DFT results

When a top Sc atom (originally bonded to 5 F) carrying 3 I (the surface has 3 F fewer) on ScF3(100) at its fivefold site (1.62 nm² cell) is calculated with r2SCAN+rVV10 (remark: a state may be metastable), the Sc Bader charge is 2.08 e, the net Bader charge of all ligands is -1.87 e, the Sc atom outward displacement is 0.91 Å, the shortest surface bond of the Sc atom is 2.01 Å and the no. of Sc-surface bonds left is 3.